We ran DFT (LDA) on Br substituting for Te (next to 3 Zr) in ZrTaTe4 in P-3m1 (25% Br) and found that its DOS within ~0.4 eV of EF is 0.505 states/eV per atom. We ran DFT (LDA) on RbBa3 in P63/mmc and found that its volume is 58.4 Å3/atom.